Computed values

phonons at Γ and the response to a field (r2SCAN+rVV10) run on cerussite (PbCO3) finished: static permittivity, as AMSET was given it = 23.6, polar phonon's effective energy = 35 meV
r²SCAN run on orthorhombic ZrGe2 (zirconium germanide) (Cmcm, orthorhombic) finished: resistivity at 300 K of a square wire 8 nm wide in r2SCAN, with any correction for spin-orbit coupling = 41.1 μΩ cm, Drude lifetime of the electrons at 300 K in r2SCAN, with any correction for spin-orbit coupling = 14.3 fs, phonon-limited resistivity at 77 K by Ziman's formula in r2SCAN, with any correction for spin-orbit coupling = 3.52 μΩ cm, plasma energy in r2SCAN, with any correction for spin-orbit coupling = 3.57 eV, rise of the phonon-limited resistivity with temperature at 300 K in r2SCAN, with any correction for spin-orbit coupling = 0.371 % per K, ratio of the highest to the lowest resistivity by direction in r2SCAN, with any correction for spin-orbit coupling = 3.80
Boltzmann equation in r2SCAN+U run on orthorhombic Ca2AlCrO5 (calcium aluminum chromium oxide) (Ima2, orthorhombic) finished: share of the lattice thermal conductivity that is tunnelling between modes at 300 K by the Boltzmann equation in r2SCAN+U = 13.44 %, mean width of the phonons, as a share of their frequency, at 300 K by the Boltzmann equation in r2SCAN+U = 2.08 %
r²SCAN run on Zn(SCN)2 (C2/m) finished: magnetic moment = 0.00 μB/atom
r²SCAN run on tetragonal Fe-Rh-Ga compound FeRh4Ga3 (P4/mmm, tetragonal) finished: largest atomic moment = 3.40 μB, magnetisation = 0.00 T, size of the spin polarisation at Fermi level = 0.00 %, lead of parallel spins over the best other order = -25 meV per magnetic atom
r²SCAN run on orthorhombic YMgO (yttrium magnesium oxide) (Cmce, orthorhombic) finished: shear modulus = 22 GPa, Young's modulus = 59 GPa
r²SCAN run on tetragonal Mo5Si3 finished: spread of the superconducting gap over the Fermi surface in r2SCAN, with any correction for spin-orbit coupling = 40 %, London penetration depth without defects in r2SCAN, with any correction for spin-orbit coupling = 70 nm, coherence length without defects in r2SCAN, with any correction for spin-orbit coupling = 259 nm, product of λ and the phonons' mean square energy in r2SCAN, with any correction for spin-orbit coupling = 299 meV², logarithmic mean energy of the phonons that couple = 22.0 meV
r²SCAN run on KPd2Pb2 (C2/m), (40-1) surface finished: work function = 3.58 eV
r²SCAN run on tetragonal La3Ni2B2N3 (I4/mmm, tetragonal) finished: resistivity at 300 K = 28.3 μΩ cm
Boltzmann equation in r2SCAN+rVV10, with Hg's mass set to 112.4 run on stannite Cu2HgGeTe4 (I-42m, tetragonal), temperature: 300, mass of: Hg, mass: 112.4 finished: mean width of the phonons, as a share of their frequency, at 300 K by the Boltzmann equation in r2SCAN, with one element's mass changed = 2.05 %, share of the lattice thermal conductivity that is tunnelling between modes at 300 K by the Boltzmann equation in r2SCAN, with one element's mass changed = 2.53 %, share of the heat-carrying phonons' scattering that is by four-phonon collisions at 300 K by the Boltzmann equation in r2SCAN, with one element's mass changed = 22.8 %, free path beyond which half of the heat is carried at 300 K by the Boltzmann equation in r2SCAN, with one element's mass changed = 80.9 nm
Boltzmann equation in r2SCAN+U run on monoclinic Ca6AlCr3Si6O24 (C2/c, monoclinic) finished: share of the lattice thermal conductivity that is tunnelling between modes at 300 K by the Boltzmann equation in r2SCAN+U = 10.99 %, mean width of the phonons, as a share of their frequency, in r2SCAN+U at 300 K = 0.9 %
r²SCAN run on orthorhombic HfNb2C (hafnium niobium carbide) (Cmmm, orthorhombic) finished: formation energy = -0.45 eV/atom
r2SCAN+rVV10 with the gap of HSE06, with independent particles run on trigonal Na25Bi3O18 (sodium bismuth oxide) (P-3, trigonal) finished: film's extinction coefficient k at 248 nm = 0.52, film's refractive index n at 248 nm = 1.89
r²SCAN run on monoclinic PbCu2O2 (lead copper oxide) (C2/c, monoclinic) finished: electron-phonon coupling λ with 0.05 electrons per atom in r2SCAN = 1.074, logarithmic mean energy of the phonons that couple with 0.05 electrons per atom in r2SCAN = 9.2 meV, superconducting temperature by anisotropic theory with 0.05 electrons per atom in r2SCAN = 9.2 K, superconducting temperature with 0.05 electrons per atom in r2SCAN = 7.9 K
HSE06 run on monoclinic CdZn2S3 (cadmium zinc sulfide) (Cc, monoclinic) finished: lattice thermal conductivity in its best direction at 300 K by the Boltzmann equation in HSE06 = 12.73 W/(m K)
r2SCAN+U+rVV10 run on RbMo3Br7 (Cc) finished: volume = 31.0 Å³/atom
r2SCAN+D4 run on rhombohedral GaSiTe (R-3m, rhombohedral) finished: formation energy = -0.26 eV/atom
r²SCAN run on monoclinic Bi3O5 (bismuth oxide) (C2/m, monoclinic) finished: plasma frequency along a = 1.33 eV, plasma frequency along b = 1.09 eV, plasma frequency along c = 3.81 eV
r²SCAN run on Zr3Ag4 (I4/mmm) finished: bulk modulus = 118 GPa
G0W0@r2SCAN run on Ca3V2O8 (C2/m) finished: theoretical least direct gap by G0W0 with spin-orbit coupling = 6.15 eV, theoretical excess of the least direct gap over the band gap by G0W0 with spin-orbit coupling = 0.13 eV
r²SCAN run on orthorhombic TiV2C2 (titanium vanadium carbide) (Immm, orthorhombic) finished: bulk modulus = 213 GPa
r²SCAN run on (110)-oriented monoclinic Al2Ge2O7 surface (C2/c, monoclinic) finished: surface energy = 1.28 J/m2
Boltzmann equation in r2SCAN+U run on triclinic Cu3ZnV4O14 (copper zinc vanadium oxide) (P1, triclinic) finished: share of the lattice thermal conductivity that is tunnelling between modes at 300 K by the Boltzmann equation in r2SCAN+U = 42.50 %, mean width of the phonons, as a share of their frequency, in r2SCAN+U at 300 K = 5.7 %
r2SCAN+rVV10 run on hexagonal ZnTe (P6_3mc, hexagonal) finished: density = 5.68 g/cm³, energy above competing phases = 6 meV/atom, cohesive energy = 2.60 eV/atom [expt.: ZnTe (F-43m): cohesive energy = 2.25 eV per atom (298 K); ZnTe (sphalerite, F-43m): density = 5.68 g/cm³]